{"formula": "α-quartz SiO2(10-10) with 7.6 × 10¹⁴ vicinal silanols cm⁻²", "case": "etch step (*O)2Si(OH)2 + H2O(g) → (*O)Si(OH)3 + *OH (H2O breaking the Si-O back bond, with a neighbouring group of the surface as the proton's relay; once the site has reacted with 1 H2O), 1.31 nm² supercell", "xc": "transition-state theory on HSE06-D3(BJ)//r2SCAN+rVV10 with a CCSD(T) cluster correction", "remark": "r2SCAN+rVV10 missed its lab check on barriers; a higher saddle may lie on the way", "log10 of the forward rate per vacant site (s⁻¹) from the gas at a reactant partial pressure of 1 Torr and 25 °C": -19.8, "log10 of the forward rate per vacant site (s⁻¹) from the gas at a reactant partial pressure of 1 Torr and 250 °C": -10.9, "log10 of the forward rate per vacant site (s⁻¹) from the gas at a reactant partial pressure of 1 Torr and 600 °C": -6.2, "log10 of the forward rate constant (s⁻¹) at 25 °C, starting from the adsorbed reactant": -18.0, "log10 of the forward rate constant (s⁻¹) at 250 °C, starting from the adsorbed reactant": -5.4, "log10 of the forward rate constant (s⁻¹) at 600 °C, starting from the adsorbed reactant": 1.3}
{"formula": "β-Si3N4(0001) with 6.0 × 10¹⁴ Si-H and 6.0 × 10¹⁴ NH cm⁻²", "case": "etch step (*N)2(*NH)SiH + H2O(g) → (*N)(*NH)SiH(OH) + *NH (H2O breaking the Si-N back bond (to *N)), 1.50 nm² supercell", "xc": "transition-state theory on RPBE//r2SCAN+rVV10", "remark": "r2SCAN+rVV10 missed its lab check on barriers", "log10 of the forward rate per vacant site (s⁻¹) from the gas at a reactant partial pressure of 1 Torr and 25 °C": -22.1, "log10 of the forward rate per vacant site (s⁻¹) from the gas at a reactant partial pressure of 1 Torr and 250 °C": -11.9, "log10 of the forward rate per vacant site (s⁻¹) from the gas at a reactant partial pressure of 1 Torr and 600 °C": -6.3}